With r²SCAN and r²SCAN+rVV10, we obtain for BaCa3Te4 [P63/mmc] a static relative permittivity of 11.1.